At the r²SCAN level, orthorhombic CaO3Zr in Pnma (temp. 600 K) shows a lattice thermal conductivity of 2.5 W/m-K, a lattice thermal conductivity κ_l in the absence of isotopic disorder of 2.5 W/m-K, a phonon thermal conductivity for a grain size of 100 nm of 2.2 W/m-K, a lattice heat diffusivity of 0.83 mm²/s, a constant-volume heat capacity of 3.02 MJ/(m³ K) and a heat-capacity-weighted anharmonic phonon linewidth as a percentage of frequency of 6.9.

According to r²SCAN, Ca3InP3 in Pnma (at 300 K) has a lattice thermal conductivity of 2.2 W/m-K, a lattice thermal conductivity κ_l in the absence of isotopic disorder of 2.3 W/m-K, a phonon thermal conductivity for a grain size of 100 nm of 1.7 W/m-K, a lattice heat diffusivity of 1.4 mm²/s, a constant-volume heat capacity of 1.59 MJ/(m³ K) and a heat-capacity-weighted anharmonic phonon linewidth as a percentage of frequency of 1.9.

At the r2SCAN+rVV10 level, Ba2GaS5Sb in Pnma (temp. 300 K) shows a lattice thermal conductivity of 1.5 W/m-K, a lattice thermal conductivity κ_l in the absence of isotopic disorder of 1.5 W/m-K, a phonon thermal conductivity for a grain size of 100 nm of 1.0 W/m-K, a lattice heat diffusivity of 1.0 mm²/s, a constant-volume heat capacity of 1.44 MJ/(m³ K) and a heat-capacity-weighted anharmonic phonon linewidth as a percentage of frequency of 2.8.

At the r²SCAN level, Al3NO3 in R-3m (temp. 600 K) shows a lattice thermal conductivity of 18 W/m-K, a lattice thermal conductivity κ_l in the absence of isotopic disorder of 18 W/m-K, a phonon thermal conductivity for a grain size of 100 nm of 12 W/m-K, a lattice heat diffusivity of 4.5 mm²/s, a constant-volume heat capacity of 4.01 MJ/(m³ K) and a heat-capacity-weighted anharmonic phonon linewidth as a percentage of frequency of 1.6.

According to r2SCAN+U, F6MnZn in P-31c (temp. 600 K) has a lattice thermal conductivity along the a axis of 2.3 W/m-K, a lattice thermal conductivity κ_l in the b direction of 2.3 W/m-K and a lattice thermal conductivity κ_l in the c direction of 3.0 W/m-K.

According to r²SCAN, CeHo3S6 in P2_1/m (temp. 300 K) has a lattice thermal conductivity of 3.4 W/m-K, a lattice thermal conductivity κ_l in the absence of isotopic disorder of 3.4 W/m-K, a phonon thermal conductivity for a grain size of 100 nm of 2.3 W/m-K, a lattice heat diffusivity of 2.1 mm²/s, a constant-volume heat capacity of 1.64 MJ/(m³ K) and a heat-capacity-weighted anharmonic phonon linewidth as a percentage of frequency of 1.7.

According to r²SCAN, O6RhSc3 in R-3 (temp. 600 K) has a lattice thermal conductivity along the a axis of 7.8 W/m-K, a lattice thermal conductivity κ_l in the b direction of 7.8 W/m-K and a lattice thermal conductivity κ_l in the c direction of 7.2 W/m-K.

At the r²SCAN level, NiCN2 in P63/mmc (at 300 K) shows a lattice thermal conductivity along the a axis of 16 W/m-K, a lattice thermal conductivity κ_l in the b direction of 16 W/m-K and a lattice thermal conductivity κ_l in the c direction of 18 W/m-K.

At the r2SCAN+U level, Fe4NiO8Zn in R3m (temp. 600 K) shows a lattice thermal conductivity along the a axis of 3.3 W/m-K, a lattice thermal conductivity κ_l in the b direction of 3.3 W/m-K and a lattice thermal conductivity κ_l in the c direction of 2.3 W/m-K.

At the r²SCAN level, B6CaO18SnSr6 in R-3 (temp. 300 K) shows a lattice thermal conductivity of 1.7 W/m-K, a lattice thermal conductivity κ_l in the absence of isotopic disorder of 1.7 W/m-K, a phonon thermal conductivity for a grain size of 100 nm of 1.4 W/m-K, a lattice heat diffusivity of 0.75 mm²/s, a constant-volume heat capacity of 2.25 MJ/(m³ K) and a heat-capacity-weighted anharmonic phonon linewidth as a percentage of frequency of 3.1.

At the r2SCAN+rVV10 level, AsP in R-3m (at 300 K) (remark: metallic, and in good metals electrons carry most of the heat; the lattice part leaves out scattering by electrons, so may be too high) shows a lattice thermal conductivity along the a axis of 30 W/m-K, a lattice thermal conductivity κ_l in the b direction of 30 W/m-K and a lattice thermal conductivity κ_l in the c direction of 1.4 W/m-K.

At the r²SCAN level, GaO3Sc in C2/c (temp. 600 K) shows a lattice thermal conductivity of 7.1 W/m-K, a lattice thermal conductivity κ_l in the absence of isotopic disorder of 7.1 W/m-K, a phonon thermal conductivity for a grain size of 100 nm of 4.9 W/m-K, a lattice heat diffusivity of 2.2 mm²/s, a constant-volume heat capacity of 3.24 MJ/(m³ K) and a heat-capacity-weighted anharmonic phonon linewidth as a percentage of frequency of 2.5.

According to r2SCAN+U, β-FeO4S (temp. 300 K) has a lattice thermal conductivity of 2.5 W/m-K, a lattice thermal conductivity κ_l in the absence of isotopic disorder of 2.5 W/m-K, a phonon thermal conductivity for a grain size of 100 nm of 2.1 W/m-K, a lattice heat diffusivity of 1.1 mm²/s, a constant-volume heat capacity of 2.28 MJ/(m³ K) and a heat-capacity-weighted anharmonic phonon linewidth as a percentage of frequency of 3.1.

According to r²SCAN, BiO6PtSb in P-31c (temp. 300 K) has a lattice thermal conductivity of 7.9 W/m-K, a lattice thermal conductivity κ_l in the absence of isotopic disorder of 7.9 W/m-K, a phonon thermal conductivity for a grain size of 100 nm of 5.3 W/m-K, a lattice heat diffusivity of 3.4 mm²/s, a constant-volume heat capacity of 2.36 MJ/(m³ K) and a heat-capacity-weighted anharmonic phonon linewidth as a percentage of frequency of 0.96.

According to r2SCAN+U, FeO5Ti2 in Cmcm (temp. 300 K) has a lattice thermal conductivity along the a axis of 8.3 W/m-K, a lattice thermal conductivity κ_l in the b direction of 7.5 W/m-K and a lattice thermal conductivity κ_l in the c direction of 7.4 W/m-K.

According to r²SCAN, Lu3CuO6 in P-1 (at 600 K) has a lattice thermal conductivity of 3.8 W/m-K, a lattice thermal conductivity κ_l in the absence of isotopic disorder of 3.8 W/m-K, a phonon thermal conductivity for a grain size of 100 nm of 2.6 W/m-K, a lattice heat diffusivity of 1.2 mm²/s, a constant-volume heat capacity of 3.19 MJ/(m³ K) and a heat-capacity-weighted anharmonic phonon linewidth as a percentage of frequency of 5.7.